Al2N3Pu [Cmc21]; r²SCAN; net magnetic moment μ 0.8 μB per atom